First-principles data

- Ni$_2$MnAl (Fm$\bar{3}$m), neutral missing Ni atom (VNi), Ni-rich limit: DFT (r2SCAN) formation enthalpy 0.91 eV
- BaHgSe$_2$ (Pmc2$_1$), missing Hg atom (VHg), 2b site (0.5, 0.14, 0.51): r²SCAN+rVV10 with HSE06 band edges zero-phonon energy for electron capture at a centre of charge -1 0.79 eV, relaxation energy for electron capture in charge state -1 0.51 eV, avg. phonon energy (e⁻ capture at q = -1) 14 meV, Huang–Rhys factor S (lower bound, electron capture, q = -1) 36.9, classical energy barrier to non-radiative electron capture by the defect in charge state -1 0.04 eV
- La$_3$CuGeSe$_7$ (P6$_3$), missing La atom (VLa): r²SCAN+rVV10 with HSE06 band edges (remark: further charges may be stable) number of unpaired electrons in the +1 charge state 0.00, number of unpaired electrons in the -2 charge state 1, number of unpaired electrons in the -3 charge state 0.00
- Rb2In3 (I4/mmm), (102) surface, ending in RbIn2 over Rb2In2, from the bulk band edges: DFT (r2SCAN) ionization potential 1.94 eV
- MgAg$_2$In (Fm$\bar{3}$m), (111) slab, a half layer of In termination above Ag: DFT (r2SCAN) displacement of surface indium atoms away from the middle of the slab -0.12 angstrom
- ZrSn$_2$ (Fddd), (010) slab, Sn termination above Zr: DFT (r2SCAN) displacement of surface tin atoms away from the middle of the slab -0.08 angstrom
- Ge$_{0.75}$Pd$_{0.25}$S (Pnma), randomly substituted solid solution: r²SCAN+rVV10 (remark: The cell didn't keep the structure that is given, since its atoms moved up to 1.0 Å from their sites, so its values are those of a distorted form) average Ge–S bond length 2.46 angstrom, average Pd–S bond length 2.50 angstrom
- ordered WSe$_{1.5}$S$_{0.5}$ (P$\bar{6}$m2): r²SCAN+rVV10 shortest W–S bond length 2.43 angstrom, shortest W–Se bond length 2.52 angstrom
- zinc cyanamide (I$\bar{4}$2d), (310) slab, Zn termination above N, a half layer of C$_2$N$_4$, C, Zn, N and Zn, from the bulk band edges: hybrid DFT (HSE06) ionization potential 6.68 eV
- AgP$_{15}$ (P$\bar{1}$), As atom occupying a P lattice site (AsP), Wyckoff position 2i (0.37, 0.55, 0.63), at the chemical potential limit that most favours the defect: r²SCAN+rVV10 with HSE06 band edges formation energy at the VBM for charge state +1 0.20 eV, formation energy at the VBM for charge state 0 0.03 eV
- DySBr (Pmmn), (013) slab, Br termination above a half layer of S, Dy and Br: r²SCAN+rVV10 displacement of surface bromine atoms away from the middle of the slab -0.07 angstrom
- K$_2$OsCOBr$_5$ (Pnma), (011) slab, O termination above KBr: r²SCAN+rVV10 displacement of surface oxygen atoms away from the middle of the slab 0.33 angstrom
- Ba$_6$As$_2$PN (P2$_1$/c), (011) slab, a half layer of Ba termination above BaAs, from the bulk band edges: hybrid DFT (HSE06) ionization potential 2.42 eV
- TaV$_4$W (F$\bar{4}$3m), (111) slab, 3 V termination above W: DFT (r2SCAN) electron work function 4.74 eV
- NbSiAs (P4/nmm), isolated Sb solute atom: DFT (r2SCAN) (remark: it replaces As; with a chemical potential of -0.63 eV for the replaced atom) impurity solution energy relative to its pure element 0.19 eV
- copper indium telluride (I$\bar{4}$2d), small hole polaron: r²SCAN+rVV10 (remark: no self-trapped carrier was found) self-trapping energy E$_{ST}$ 0.00 eV